Simulation summary

| Compound | Symmetry | Case | Theory | Remark | Result |
|---|---|---|---|---|---|
| AlAgAu<sub>2</sub> | P4/mmm | - | AM05 | doubtful | average electron speed at the Fermi level 9.929 10⁵ m/s |
| Pd2In | Pnma | (001) surface, 16.5 Å film | HSE12s | doubtful: it includes the strain energy of another functional's geometry | E<sub>surf</sub> 1.26 J/m^2 |
| orthorhombic ZnSiN2 | Pna21 | Ru substituting for Zn, 25% Ru | DFT (r2SCAN) | - | net spin magnetisation per cell 2 μB |
| Ta8Ni3Pt | P422 | - | EAM (force field) | - | transverse sound velocity v<sub>t</sub> of the polycrystalline aggregate 1.812 km s⁻¹; Debye temperature (elastic) 241.1 K |
| HfAgKS<sub>3</sub> | Cmcm | - | DFT (PBEsol) | - | heat of formation -1.18 eV atom⁻¹ |
| CdAgCuI<sub>4</sub> | C2 | - | DFT (r2SCAN) | - | electron effective mass m* 0.27 m0 |
| D022 InPd<sub>3</sub> | - | W substitutional on Pd (W<sub>Pd</sub>) (site 2 of 2), 1/24 substitution | DFT (r2SCAN) | - | lattice parameter a 4.071 angstrom; lattice parameter c 7.751 angstrom; average of the 12 shortest interatomic distances from the doping site 2.800 angstrom; atomic volume change ΔΩ/Ω<sub>0</sub> 0.481 % |
| AlHf<sub>3</sub>N | Cmcm | In substitutional on Al (In<sub>Al</sub>), 1/6 substitution | hybrid DFT (HSE06) | - | N(E) within ~0.4 eV of E<sub>F</sub> 0.376 states/eV per atom |
| SnPt<sub>2</sub>SrAs | P2<sub>1</sub>/m | - | DFT (r2SCAN) | - | lattice parameter a 4.564 angstrom; cell parameter along the b axis 4.490 angstrom; lattice parameter c 10.44 angstrom; density 10.42 g/cm^3; average nearest-neighbor distance 2.679 angstrom; conventional unit cell angle β 90.48 degrees |
| GeBi<sub>2</sub>Se<sub>4</sub> | R-3m | isolated sheet, 2-layer stack | hybrid DFT (HSE06) | - | ionization energy 5.82 eV |
| Au<sub>3</sub>Pd<sub>2</sub>La<sub>2</sub> | C2/m | (001) facet, 6.7 Å thick layer | DFT (r2SCAN) | - | average nearest-neighbor distance 2.866 angstrom; separation of the film's two opposite outermost atomic planes 5.743 angstrom; minimum atomic pair distance r<sub>min</sub> 2.788 angstrom |
| Cr2Co3Ni3 | Fmmm | - | PET-OMat-S (machine-learned potential) | - | transverse sound velocity v<sub>t</sub> of the polycrystalline aggregate 3.591 km s⁻¹; Debye temperature (elastic) 534.2 K |
| WV<sub>2</sub> | I4/mmm | neutral vanadium vacancy (Vac<sub>V</sub>), 27-atom supercell | DFT-LDA | - | N(E) within ~0.4 eV of E<sub>F</sub> 1.237 states/eV per atom |
| Nb<sub>3</sub>TiC<sub>3</sub> | R3m | neutral C vacancy (V<sub>C</sub>) (site 2 of 3), pure-element reservoirs, 28-atom supercell | PET-OMat-S (machine-learned potential) | - | defect formation energy 1.75 eV |
| WSiC<sub>2</sub> | R3m | Sb substitutional on W (Sb<sub>W</sub>) (site 2 of 4), 25% Sb-doped | DFT (r2SCAN) | - | N(E) within ~0.4 eV of E<sub>F</sub> 0.339 states/eV per atom |
| HgCd<sub>4</sub>S<sub>3</sub>Te<sub>2</sub> | Cm | (010) facet, 6.5 Å thick layer | hybrid DFT (HSE06) | - | electron affinity 3.72 eV |
| CrSc<sub>2</sub>C<sub>2</sub> | C2/m | (001) facet, 22.0 Å thick layer | DFT (r2SCAN) | - | N(E) within ~0.2 eV of E<sub>F</sub> 0.593 states/eV per atom |
| Ga<sub>2</sub>In<sub>2</sub>Mg | P4/mbm | - | DFT (r2SCAN) | - | volume 22.0 Å3/atom |
| Pt<sub>3</sub>TaS<sub>4</sub>Se<sub>4</sub> | P3m1 | - | TM | - | N(E) within ~0.4 eV of E<sub>F</sub> 0.216 states/eV per atom |
| CuLi<sub>3</sub>Cl<sub>4</sub> | R3m | (11-20) facet, 9.5 Å thick layer | DFT (r2SCAN) | - | E<sub>surf</sub> 0.23 J/m^2 |
| Ti2Cu3NiAl2 | Pn-3m | - | DFT (PBEsol) | - | N(E) within ~0.4 eV of E<sub>F</sub> 0.437 states/eV per atom |
| Sr2PtZn3Ge4 | P-4m2 | neutral Ge-on-Zn antisite (5-fold site), 30-atom cell | DFT (r2SCAN) | - | average outward displacement of the defect's nearest neighbors 0.061 angstrom; maximum host-atom displacement 0.176 angstrom |
| Nb<sub>2</sub>TiC | Pmn2<sub>1</sub> | - | MS0 | - | N(E) within ~0.4 eV of E<sub>F</sub> 0.603 states/eV per atom |
| LiLuC2O6 | R-3 | Ba substituting for Lu, 1 in 4 | DFT-LDA | doubtful: it includes the strain energy of another functional's geometry | ΔE<sub>sub</sub> 3.68 eV |
| hexagonal WSi<sub>2</sub> | P6<sub>2</sub>22 | La substitutional on W (La<sub>W</sub>), 1/9 substitution | DFT (PBEsol) | - | ΔE<sub>sub</sub> 3.71 eV |
| Zn<sub>3</sub>AuCa | Cmcm | (110) facet, 5.1 Å thick layer | hybrid DFT (HSE06) | doubtful: it includes the strain energy of another functional's geometry | E<sub>surf</sub> 0.72 J/m^2 |
| Ti<sub>2</sub>CoS<sub>4</sub> | C2/m | (010) facet, 8.3 Å thick layer | MACE-MPA-0 (machine-learned potential) | - | E<sub>surf</sub> 0.78 J/m^2 |
| Ti2PtGe2 | P4/mbm | - | GAM | - | volume 15.6 Å3/atom |
| CaYCu2Ge2 | P-3m1, #164 | - | DFT (PBEsol) | - | heat of formation -0.61 eV atom⁻¹ |
| Al<sub>7</sub>As<sub>6</sub>Sb | R3m | neutral H in an interstitial position (H<sub>i</sub>), pure-element reservoirs, 42-atom supercell | DFT (r2SCAN) | - | defect formation energy 1.62 eV |
| GaHf<sub>5</sub> | Cmmm | - | DFT (r2SCAN) | - | lattice parameter a 4.348 angstrom; cell parameter along the b axis 13.25 angstrom; lattice parameter c 4.322 angstrom; density 12.84 g/cm^3; average nearest-neighbor distance 3.062 angstrom; minimum atomic pair distance r<sub>min</sub> 3.060 angstrom |
| Bi6TeO12 | R-3 | - | DFT (r2SCAN) | - | calculated largest energy gap near the Fermi level 2.913 eV; calculated HOMO-LUMO energy gap ΔE<sub>HL</sub> 2.913 eV |